Computed values

GdInAl2 (P4/mmm, no. 123) was studied in optB88-vdW+U, where its computed Eg equals 0.0 eV.

Within hybrid DFT (HSE06), palladium (Im-3m, no. 229) is found to have a computed Eg of 0.0 eV. When Pd (phase not stated) is measured, the band gap is 0 eV (a metal, no gap).

Within optB86b-vdW+U, ZnHfO3 (R3c, no. 161) is found to have a computed Eg of 3.9 eV.

ZnGa2Se2S2 (P-42m) (2 + 2 superlattice) was studied in CAM-B3LYP, where its computed Eg equals 5.1 eV.

Gd2Ir3Rh3C2 (R-3m, no. 166) ((1+1) SL) was studied in DFT-PBEsol, where its computed Eg equals 0.0 eV.

Sn2SeS (Pm, no. 6) ((3+3) SL) was studied in hybrid DFT (HSE06), where its computed Eg equals 0.7 eV.

Within hybrid DFT (HSE06), Ta4WRu3 (P4/mmm) is found to have a computed Eg of 0.0 eV.

Within DFT-PBEsol, Ti2Nb2C3 (C2/m, no. 12) is found to have a computed Eg of 0.0 eV.

Within r²SCAN50, lithium niobate-type magnesium titanate is found to have a computed Eg of 8.5 eV. As measured, MgTiO3 (R-3) has a band gap of 3.7 eV (298 K).

chalcopyrite CuGaTe2 (I-42d) was studied in HSEsol, where its computed Eg equals 1.2 eV. In the lab, it shows a band gap of 1.23 eV (chalcopyrite).

Within DFT-PBEsol, RbZnP (P6_3/mmc, no. 194) is found to have a computed Eg of 0.7 eV.

T-yttrium tantalate was studied in DFT (r2SCAN), where its computed Eg equals 4.9 eV. Experiment gives YTaO4 (phase not stated) an optical gap of 5.2 eV (luminescence excitation spectrum).

MgCdTeSe (P4mm, no. 99) ((2+2) SL) was studied in hybrid DFT (HSE06), where its computed Eg equals 0.0 eV.

Within hybrid DFT (HSE06), fluorite-type tin dioxide is found to have a computed Eg of 1.8 eV. Measurements on SnO2 (rutile, P42/mnm) find a band gap of 3.59 eV.

Within MN15-L, AlGaTe2 (P4/mmm) (1 + 1 superlattice) is found to have a computed Eg of 0.0 eV.

Within MS0, Zr2PtCo3Si2Ge2 (Pm, no. 6) ((2+2) SL) is found to have a computed Eg of 0.0 eV.